{"compound": "the gas-phase dissociative ionization e⁻ + Ru(C6H6)(cod) → Ru(cod) + C6H6⁺ + 2 e⁻", "system": "cod: 1,5-cyclooctadiene", "method": "PBE0-D3(BJ)//ωB97X-D3(BJ)", "remark": "not checked against measurements", "minimum energy thermochemically required for the reaction at 0 K [eV]": 11.45}
{"compound": "gas-phase dissociative ionization e⁻ + MoO2EtCl → MoO2Et + Cl⁺ + 2 e⁻", "method": "CCSD(T)//ωB97X-D3(BJ)", "remark": "not checked against measurements; some of this molecule's thresholds have a large triples correction", "minimum energy thermochemically required for the reaction at 0 K [eV]": 17.22}